[DFT-PBEsol] Pd2PtZn6 (C2/m, #12), (001) biaxial strain, ε = -2.25%: volume = 14 Å³/atom
[WC] Br3ClCs2Ge (Immm, #71): volume = 37 Å³/atom